At the HSE06 level, a Ca substitutional on Zr next to H at an interstitial site in monoclinic zirconia (charge 0, spin 1/2, about C1 symmetry, nucleus: Zr with 7 O at 2.07 to 2.23 Å, 3.56 Å from the atom with the most spin, mean of 2 alike) (remark: this charge is never the stable one; the isotropic part is numerically unsure by about 3 MHz; the isotropic part lacks core polarization) shows an isotropic component of the ⁹¹Zr hyperfine tensor of 4.18 MHz.
According to DD-PBE0 on HSE06 geometries, an Al substitutional on Zr next to a Ta substitutional on Hf in ordered Hf0.5Zr0.5O2 (space group Pc) (polar orthorhombic phase, Hf and Zr in alternate (001) planes, charge +1, spin 1/2, about C1 symmetry, nucleus: Zr with 7 O at 2.04 to 2.48 Å, 2.48 Å from the atom with the most spin) (remark: hardly checked against measurements for such a metal; a lower, rearranged state exists; the isotropic part is numerically unsure by about 3 MHz; the isotropic part lacks core polarization) has an isotropic component of the ⁹¹Zr hyperfine tensor of 5.14 MHz.